Compound  Space group  measured  Functional  Result
FeO4P-II  -  density = 3.86 g/cm³ (ε, orthorhombic, CrVO4 type, 298 K, average of several determinations, X-ray crystal structure)  r²SCAN+U+rVV10  calculated density 3.91 g/cm3; decomposition energy ΔEd (compound minus competing phases) -30 meV/atom
CrGeO4  I41md, #109  -  r²SCAN+U  calculated density 5.56 g/cm3; D(EF) 0.04 per eV per atom